Simulation summary

HfIn2N2 (Pm) / PET-OMat-S (machine-learned potential) (remark: doubtful: it includes the strain energy of another functional's geometry) / energy of mixing ΔE_mix (reference states: In3N2 and Hf3N2, both in space group R-3m) -88.34 meV per atom